Computed values

crystal; symmetry; method; magnetic moment [μB per atom]
BaInO6SbSr; P2_1, monoclinic; DFT-HSE06; 0.00
Cu2Se5Zn3; R3m, rhombohedral; DFT-r2SCAN; 0.00